{"formula": "intermetallic La4YAg", "sg": "P4/mmm", "xc": "r2SCAN meta-GGA", "slope of ln(magnetic moment) vs. ln(volume)": 1.44, "bulk modulus (K) [GPa]": 31.3}